Computed values

| formula | symmetry | system | functional | remark | IP [eV] |
|---|---|---|---|---|---|
| Ga2 In1 Sb3(110) surface | Cmc2₁ | 4.3 Å thick film | GGA-PBEsol | - | 5.12 |
| H6 Ir1 Li1 Rb2(112̄0) surface | P3̄m1 | 11.8 Å thick film | WC | - | 4.03 |
| As1 B4 P2 Sb1(010) surface | Cm | 8.4 Å thick film | HSE03 | - | 5.63 |
| Zn2ZrF8 | C2/m | (100) surface, 9.4 Å film | GGA-PBEsol | - | 8.20 |
| Ga2 Mn1 O4(010) surface | C2/m | 6.0 Å thick film | r²SCAN | not the ground state | 4.69 |
| RhAsS | P213 | (110) surface, 4.1 Å film | r2SCAN+D3(BJ)-ATM | - | 5.29 |
| TiSnS4 | P21/c | (001) surface, 6.1 Å film | r²SCAN | doubtful: the cells may differ in a second way, such as a distortion that only some of them made, so their differences needn't come from the stated change | 5.66 |
| As1 Br6 K1 Li2(112̄0) surface | R3̄ | 13.4 Å thick film | HSEsol | - | 7.33 |
| Ge1 Sb1 Te3 | R3̄ | freestanding sheet, 2L | rVV10 | - | 4.96 |
| Fe1 S1 Se1(010) surface | P2₁/c | 5.5 Å thick film | GGA-PBEsol | - | 4.74 |
| O4 Pt1 Ti1(110) surface | I4₁md | 13.8 Å thick film | HSE06 | - | 8.01 |
| Sr2AuBi | - | (110) film, about 8 Å thick, with As for the outermost Bi | LDA | - | 3.20 |
| In1 S3 Sc1 | Cmc2₁ | freestanding sheet, 2L | TM | - | 6.50 |
| Mg2NiBr6 | C2/m | sheet, 2 layers | LDA | - | 6.82 |
| RbK2H2F | I4/mmm | (110) surface, 5.6 Å film | HSE06 | - | 4.25 |
| F1 N1 Sr2(001) surface | Fd3̄m | 7.9 Å thick film | vdW-DF2 | - | 3.00 |
| CsKPdH2 | I4mm | (110) surface, 9.0 Å film | HSE06 | - | 3.31 |
| Cu2 S3 Si1(100) surface | Cmc2₁ | 16.2 Å thick film | HSE06 | - | 5.87 |
| Cu2 Se1 Si1 Te2(100) surface | Cmc2₁ | 12.2 Å thick film | GGA-PBEsol | - | 4.53 |
| Ca1 F6 Mn1(100) surface | C2/m | 3.9 Å thick film | r²SCAN | - | 8.44 |
| Se1 Te1(001) surface | P2₁2₁2₁ | 5.6 Å thick film | HSE12s | doubtful: this k-mesh is coarse for a metal | 5.01 |
| CdHg2SeO6 | P-1 | (100) surface, 11.9 Å film | mBEEF | - | 7.37 |
| Hf3N4 | R-3m | (11-20) surface, 8.5 Å film | r2SCAN+D3(BJ) | - | 3.42 |
| ordered HfS₁.₅Se₀.₅ | Pm | freestanding sheet, 3L | LDA | - | 6.20 |
| PbHfO3 | R-3 | (11-20) surface, 11.0 Å film | r²SCAN | - | 6.27 |
| Cu1 S2 Y1(112̄0) surface | P3m1 | 3.9 Å thick film | HSE06 | - | 5.72 |
| ordered InAs₀.₂Sb₀.₈(010) surface | Imm2 | 11.4 Å thick film | HISS | - | 5.13 |
| Cs2AgCuO4 | Amm2 | (010) surface, 7.8 Å film | HSE06 | - | 4.79 |
| Ag1 F1 Pb1 Se1(100) surface | P4/nmm | 12.3 Å thick film | r2SCAN+SOC | - | 5.02 |
| Mg2GeO4 | Fddd | (001) surface, 10.8 Å film | r²SCAN | - | 7.03 |
| Rb2MgFeH6 | P-3m1 | (11-20) surface, 6.0 Å film | HSE06 | - | 3.59 |
| tetragonal CaCl₂(101) surface | - | 13.9 Å thick film | vdW-DF | - | 7.19 |